When Fe in an interstitial position in 4H-silicon carbide (P6<sub>3</sub>mc) (net spin 0 μB at charge +2 and 1 μB at charge +1, in a metastable form at charge +1) is calculated with DFT-r2SCAN, the mass-weighted displacement ΔQ between the charge states (+2/+1) is 0.82 amu^½ Å and the largest displacement of an atom between the charge states (+2/+1) is 0.06 Å. We ran DFT-HSE06 on B on the Si site in α-quartz silica (net spin 2 μB at charge +1 and 1 μB at charge 0, in a metastable form at charge +1) (remark: the same atoms are lower as another defect) and found that its mass-weighted displacement ΔQ between the charge states (+1/0) is 4.20 amu^½ Å and its largest displacement of an atom between the charge states (+1/0) is 0.59 Å. When C in an interstitial position in AlN (aluminum nitride) (net spin 1 μB at charge +1 and 2 μB at charge 0) is calculated with HISS (remark: the spin is unsure), the mass-weighted displacement ΔQ between the charge states (+1/0) is 1.42 amu^½ Å and the largest displacement of an atom between the charge states (+1/0) is 0.23 Å. When substitutional As next to C in an interstitial position in Si (silicon) (net spin 0 μB at charge +1 and 1 μB at charge 0, in a metastable form at charge 0) is calculated with HISS, the mass-weighted displacement ΔQ between the charge states (+1/0) is 1.36 amu^½ Å and the largest displacement of an atom between the charge states (+1/0) is 0.22 Å. We ran DFT-HSE06 on P on the O site in monoclinic hafnium oxide (on the O site with 3 Hf neighbours at a mean 2.08 Å, net spin 0 μB at charge +7 and 1 μB at charge +6) (remark: it has rearranged away from the named sites; one charge is never the lowest (negative U); an unsure charge correction) and found that its mass-weighted displacement ΔQ between the charge states (+7/+6) is 3.86 amu^½ Å and its largest displacement of an atom between the charge states (+7/+6) is 0.52 Å. When Au on the Si site in β-silicon nitride (net spin 0 μB at charge -1 and 1 μB at charge -2, in a metastable form at charge -2) is calculated with HISS (remark: the spin is unsure), the mass-weighted displacement ΔQ between the charge states (-1/-2) is 6.28 amu^½ Å and the largest displacement of an atom between the charge states (-1/-2) is 0.49 Å. When Co on Zr's site in monoclinic ZrO2 (P21/c) (net spin 5 μB at charge +2 and 4 μB at charge +1) is calculated with HISS (remark: the same atoms are lower as another defect; the spin is unsure), the mass-weighted displacement ΔQ between the charge states (+2/+1) is 3.80 amu^½ Å and the largest displacement of an atom between the charge states (+2/+1) is 0.32 Å. When Se on the O site in alpha-alumina (R-3c) (net spin 1 μB at charge +3 and 0 μB at charge +2, in a metastable form at charge +3) is calculated with DD-r²SCAN (remark: one charge is never the lowest (negative U)), the mass-weighted displacement ΔQ between the charge states (+3/+2) is 2.59 amu^½ Å and the largest displacement of an atom between the charge states (+3/+2) is 0.21 Å. We ran DFT-r2SCAN on Te on the O site in β-gallium oxide (on the O site with 3 Ga neighbours at a mean 1.91 Å, net spin 1 μB at charge +1 and 0 μB at charge 0) (remark: one charge is never the lowest (negative U)) and found that its mass-weighted displacement ΔQ between the charge states (+1/0) is 3.78 amu^½ Å and its largest displacement of an atom between the charge states (+1/0) is 0.27 Å. We ran DFT-HSE06 on H_i near the a-HfO<sub>2</sub>/a-InGaZnO<sub>4</sub> interface (1.8 Å into the amorphous HfO2 from interface 1, bonded to 1 O at charge +1, bonded to 1 In + 1 Zn at charge -1) (remark: one site in one model; one charge is only metastable; its depth differs with its charge; this method missed its lab check; includes rebonding) and found that its mass-weighted displacement ΔQ between the charge states (+1/-1) is 11.3 amu^½ Å. We ran DFT-HSE06 on Sn on Si's site in Si2N2O (Cmc21) (net spin 0 μB at charge 0 and 1 μB at charge -1) (remark: one charge is never the lowest (negative U)) and found that its mass-weighted displacement ΔQ between the charge states (0/-1) is 4.58 amu^½ Å and its largest displacement of an atom between the charge states (0/-1) is 0.60 Å.